DFT results

When the band of the antisymmetric deformation of CH3 bonded to Si (4 modes per cell) at the reacting site after the step O-H* + SiMe3(NC4H8) → O-SiMe2(NC4H8)* + CH4 on α-cristobalite SiO2(101) with 4.9 single silanols per nm² (1.6 nm² cell) is calculated with rev-vdW-DF2 (remark: not checked against measurements; the product may have lower forms), the IR band intensity per simulation cell (electric field along the surface normal) is 5.8 km/mol.